Calculated properties

| formula | symmetry | theory | remark | enthalpy of mixing ΔH_mix from the F4̄3m end members GaN and InN [meV/atom] |
|---|---|---|---|---|
| ordered In₀.₇₅Ga₀.₂₅N | P4̄3m | revPBE | doubtful: it includes the strain energy of another functional's geometry | 29.21 |